When C₆H₅N₃ (#11) is calculated with r²SCAN, the total magnetic moment per atom is 0.00 μB/atom. We ran r2SCAN+DMFT at 600 K with a fixed double counting on CrTiAs (#189) and found that its magnetic-ion share of the DMFT DOS at the gap edge where that share is smaller (0 if gapless or if a wide band sets the gap) is 0.00 %. We ran r²SCAN on Cd₂OTe (#122) and found that its heat of formation is -0.79 eV/atom. When PaSb2 (P4/nmm) is calculated with rev-vdW-DF2, the atomic volume is 27.1 Å^3/atom. We ran diffusion Monte Carlo on cohesion (with LDA's fixed nodes) on Sr3As4 (Fdd2) and found that its DMC cohesive energy is 3.46 eV/atom. We ran G0W0 from r2SCAN on Rb2Ge2Se5 (C2/c) (start: r²SCAN) and found that its lowest direct Eg^QP (G0W0 from r2SCAN) is 3.26 eV and its Eg,dir − Eg (G0W0 on r2SCAN) is 0.01 eV. We ran r²SCAN on SnGa₂MgN₄ (#121) and found that its shear modulus of elasticity is 84 GPa and its Young's modulus E is 215 GPa. We ran r²SCAN on a (010)-oriented surface of Hf₃SiC (#63) and found that its electron work function is 4.82 eV. We ran r²SCAN on YNiP2 (Pnma) and found that its shear modulus of elasticity is 52 GPa and its Young's modulus E is 134 GPa. We ran r²SCAN on Co₃Mn₅ (#123) and found that its compression modulus is 145 GPa. When a (001)-oriented surface of orthorhombic dicalcium germanide is calculated with r²SCAN, the ionisation energy is 2.67 eV. We ran r²SCAN on TlNaCs₂F₆ (#225) and found that its total magnetic moment per atom is 0.00 μB/atom.